Calculated properties

Calculations on zinc on the Al sublattice at the Σ5 (310)[001] symmetric tilt grain boundary in L1₂-ordered Al3Sc (0.95 solute atoms per nm²) with PBEsol (remark: not checked against measurements) yield an E_seg at the most stable site vs. the same site type in bulk Al3Sc (negative if bound) of -0.25 eV.